DFT results

LDA run on CsCl-type CuTi finished: electronic DOS in a window of about ±0.2 eV centered on the Fermi energy = 1.590 states/eV per atom, mean Fermi speed = 2.174 10⁵ m/s, spin polarisation near the Fermi level = 2.53 %, max. atomic spin moment m_s = 0.244 μ_B
rVV10 run on C3H6S in P21/c, no. 14, P = 3 GPa finished: computed VBM–CBM gap = 1.7 eV
PBEsol run on IrPtAg2Al4 in P4mm, +1.5% uniaxial strain along [100] finished: electronic DOS in a window of about ±0.2 eV centered on the Fermi energy = 0.300 states/eV per atom, strain energy E_s = 1.201 meV/atom, stress along the uniaxial loading direction (positive for tension) = 1.293 GPa
MACE-MPA-0 (machine-learned potential) run on NaZrPO5 in C2/c, no. 15, under biaxial strain of +1.2% in the (001) plane finished: volume = 14 A^3/atom
r²SCAN run on CrBi4Te7 in C2/m, no. 12, under biaxial strain of -0.8% in the (010) plane finished: electronic DOS in a window of about ±0.4 eV centered on the Fermi energy = 0.171 states/eV per atom, spin polarisation near the Fermi level = 82.98 %, max. atomic spin moment m_s = 3.821 μ_B, strain energy E_s = 0.703 meV/atom, direction-averaged in-plane stress σ_ip (positive for tension) = -0.410 GPa
r²SCAN run on Cd3Zn3Se5Te in P3m1, no. 156 finished: strong-absorption edge at α = 10 × 10⁴ cm⁻¹ = 2.990 eV, reflectivity R(λ = 589 nm) = 22.38 %, 589 nm refractive index = 2.776, optical constant k at λ = 589 nm = 0.218, 193 nm refractive index = 2.207, optical constant k at λ = 193 nm = 1.773
PBEsol run on Sc4AsTeSeS in Imma, no. 74, Imma ordering, 50% unlike pairs finished: electronic DOS in a window of about ±0.4 eV centered on the Fermi energy = 0.455 states/eV per atom, energy difference ΔE with respect to the P2/m ordered configuration = 0.550 meV/atom
r²SCAN+D3(BJ) run on CdBi2S4 in R-3m, no. 166, +1.5% axial strain along [1-100] at fixed cross-section finished: computed direct band gap = 1.232 eV
PBEsol run on Pb4Sn2SeTe5 in P3m1, no. 156 finished: heat of formation = -0.4 eV atom⁻¹
PET-MAD-S 1.6 (machine-learned potential) run on ordered NbGa0.5Al1.5 in R-3m, no. 166 finished: volume = 15 A^3/atom
GFN1-xTB (tight binding) run on ZrMo3S8 in Imm2, no. 44, under biaxial strain of +1% in the (010) plane (remark: doubtful: it relaxed to a cell whose proportions differ from the given one's by over 8%) finished: computed direct band gap = 0.224 eV
HSE06 run on NiCu5 in Cmmm, no. 65, P = 10 GPa finished: volume = 11 A^3/atom
PET-OMat-S (machine-learned potential) run on AlInB8P6Sb4 in Pm, no. 6, +2% axial strain along [010] at fixed cross-section finished: strain energy E_s = 3.775 meV/atom, stress along the uniaxial loading direction (positive for tension) = 3.639 GPa
LDA run on Pt4Co4Al in I4/mmm, no. 139 finished: magnetic moment = 0.8 μ_B/atom
PET-OMAD-S (machine-learned potential) run on K2MgPbI6 in Fm-3m, no. 225 finished: heat of formation = -1.1 eV atom⁻¹
WC run on La4Au3Ge in Pmm2, no. 25 finished: heat of formation = -0.8 eV atom⁻¹
PET-OMAD-S (machine-learned potential) run on Au2CuSn4 in R-3m, no. 166, using the Au2AgSn4 cell parameters finished: C44 = 15.80 GPa, Poisson's ratio from the Hill-averaged bulk and shear moduli = 0.366, longitudinal sound speed in the polycrystalline material = 2.902 km s⁻¹, polycrystalline transverse sound velocity = 1.332 km s⁻¹, θ_D from the mean sound velocity = 156.2 K
r²SCAN+D3(BJ) run on VS3 in P-1, no. 2 finished: magnetic moment = 0.0 μ_B/atom
r²SCAN-L run on SrMgSn2Se4 in Cmmm, +1.5% biaxial strain in the (100) plane finished: strain energy E_s = 3.028 meV/atom, direction-averaged in-plane stress σ_ip (positive for tension) = 1.282 GPa
r²SCAN-L run on AgCuSe6 in C2/m, no. 12 finished: electronic DOS in a window of about ±0.2 eV centered on the Fermi energy = 0.355 states/eV per atom
HSE06 run on ZnTe in F-43m, no. 216 finished: CBM effective mass = 0.11 m_0 [measured: electron mass 0.12 m_e (average weighted mass)]
HSE06 run on Al5PAs4 in R-3m, +2.4% uniaxial strain along [0001] finished: electronic DOS in a window of about ±0.2 eV centered on the Fermi energy = 0.265 states/eV per atom
PBEsol run on Eu3Mg4Y in P4/mmm finished: volume = 29 A^3/atom
r²SCAN run on Al3NP2 in P3m1, no. 156 (remark: doubtful: the result may have an error that comes from the set-up or the analysis) finished: first-shell ⟨d⟩ at the Al site = 2.206 angstrom
EAM (force field) run on Fe7Ni in Cmmm, no. 65, under biaxial strain of +2.4% in the (001) plane finished: volume = 12 A^3/atom
MACE-MPA-0 (machine-learned potential) run on MnFe4 in C2/m, no. 12 finished: lowest zone-center optical phonon frequency (negative if imaginary) = 121.7 cm-1
HSE12 run on LiAgGe2 in P-6m2, no. 187 finished: computed direct band gap = 1.173 eV, directional harmonic mean hole mass ⟨1/m_h*⟩⁻¹ = 0.532 m_0
PBEsol run on HfSi5N8 in I-4, no. 82 finished: static dielectric constant ε_0 = 14
PET-OMat-S (machine-learned potential) run on Mn2CSb in P63/mmc, no. 194 finished: volume = 13 A^3/atom
PBEsol run on Hf6Bi2P in P-62m, no. 189 finished: electronic DOS in a window of about ±0.2 eV centered on the Fermi energy = 0.723 states/eV per atom
PET-MAD-S 1.6 (machine-learned potential) run on Hf2BiAs in R-3m, no. 166 finished: volume = 22 A^3/atom
r²SCAN run on ordered BaZn0.5Mg0.5 in Imm2, no. 44, using the Ba2ZnAl cell parameters finished: average nearest-neighbour interatomic distance = 3.082 angstrom, average of the 2 shortest interatomic distances from the Mg site = 2.695 angstrom